DFT results

GGA-PBEsol predicts that hexagonal Ru₃₆La₁₂Si₂₃C (P-6m2) has a magnetic moment of 0.0 μB per atom.
r²SCAN gives Zn12Sn5Si7N24 (P1) a magnetic moment of 0.0 μB per atom.
r2SCAN+rVV10 gives rhombohedral PbSb₂Te₄ (R-3m) a shear modulus of 22 GPa and a Young's modulus of 54 GPa.
GGA-PBEsol predicts that monoclinic SbS (C2/c) has a volume of 28 Å³ per atom.
GGA-PBEsol gives cubic NbKF₆ (Fm-3m) a bulk modulus of 15 GPa.
r2SCAN+rVV10 gives rhombohedral Pd₂SbTe₆ (R-3) a volume of 26 Å³ per atom.
r²SCAN predicts that cubic IrFeTa₆ (Pm-3) has a formation energy of -0.3 eV per atom.
r²SCAN predicts that cubic Th₃Ba₂Na₃F₁₈(3 1 0) surface (Im-3m) (remark: may be polar) has a surface energy of 0.7 J/m².
r²SCAN gives LiLaNdSbO6 (P-1) a volume of 13 Å³ per atom.
r2SCAN+rVV10 gives tetragonal Ag₂TeF₆ (P4₂/mnm) a volume of 17 Å³ per atom.
RPBE predicts that trigonal Ti₂HfAgS₆(0001) surface (P-31m) (slab: large) has an adsorption energy of F by RPBE of 0.29 eV.
HSE predicts that hexagonal SnCuLa₃S₇ (P6₃) has a calculated band gap of 2.9 eV.
RPBE gives orthorhombic Ni₂Co₂Fe(5 1 1) surface (Cmmm) an adsorption energy of C by RPBE of 2.28 eV, an adsorption energy of O by RPBE of -0.12 eV and an adsorption energy of C less that of O by RPBE of 2.39 eV.
r²SCAN predicts that hexagonal TaTl₃O₄ (P6₃) has a density of 7.21 g/cm³, an energy above competing phases of 50 meV/atom and a cohesive energy of 4.96 eV/atom.
r²SCAN gives Cu2GeO3 (Cc) a bulk modulus of 81 GPa.
r²SCAN gives Ag7AuF4 (P3m1) a magnetic moment of 0.0 μB per atom.
r²SCAN gives the (110) surface of Nb2Mo3O14 (Pm) (remark: may be polar) a surface energy of 1.0 J/m².
r²SCAN predicts that orthorhombic La₂SrO₄ (Cmcm) has a formation energy of -3.4 eV per atom.
r²SCAN gives monoclinic Pd₄LaBaRa₂ (P2₁/m) a calculated band gap of 0.0 eV.
a learned potential, harmonic, on a structure that the potential relaxed and DFT didn't gives monoclinic Cd₁₂Mg₅Sr₇As₁₆ (C2/m) (element: Mg) a lowest optical phonon at Γ (negative if imaginary) by a learned potential of 36 cm⁻¹, a highest phonon at Γ without the LO shift by a learned potential of 275 cm⁻¹, a lowest phonon among the waves that double the cell (negative if imaginary) by a learned potential of 24 cm⁻¹, a most imaginary phonon (negative, or 0 if there is none) by a learned potential of 0 cm⁻¹, a top of the phonon spectrum by a learned potential of 280 cm⁻¹ and a mean phonon frequency by a learned potential of 135 cm⁻¹.
GGA-PBEsol gives orthorhombic La₃CTe(1 0 0) surface (Pnma) a surface energy of 0.7 J/m².
r²SCAN predicts that orthorhombic TiCaO₃(0 0 1) surface (Pnma) has a surface energy of 1.1 J/m².
r²SCAN gives tetragonal PdW₂Ta(1 0 1) surface (P4₂/mmc) a work function of 4.2 eV.
r2SCAN+rVV10 gives TlAcS2 (R-3m) a formation energy of -1.7 eV per atom.
HSE predicts that cubic ordered InAs₀.₇₅P₀.₂₅ (P-43m) has a calculated band gap of 0.6 eV.
r2SCAN+rVV10 predicts that triclinic MoSr₂₄Si₇O₇N (P1) has a magnetic moment of 0.0 μB per atom.
GGA-PBEsol gives monoclinic Al₄AgO₇ (C2/m) a magnetic moment of 0.0 μB per atom.
r²SCAN gives CsSc2ThTe2 (P4mm) a density of 6.07 g/cm³, an energy above competing phases of 115 meV/atom, a cohesive energy of 4.09 eV/atom and a states at Fermi level of 0.38 per eV per atom.
r²SCAN gives ThZr5C2N4 (P21/m) a formation energy of -1.6 eV per atom.
r²SCAN gives trigonal Rh₃Ge₂ (P-3m1) a shear modulus of 69 GPa and a Young's modulus of 184 GPa.
DD-RSH-CAM with spin-orbit coupling gives LaAlN2 (Pna21) a calculated excess of the least direct gap over the band gap by DD-RSH-CAM of 0.08 eV.
rev-vdW-DF2 predicts that trigonal SnTe₂ (P-3m1) has a density of 6.61 g/cm³, an energy above competing phases of 70 meV/atom and a states at Fermi level of 0.55 per eV per atom.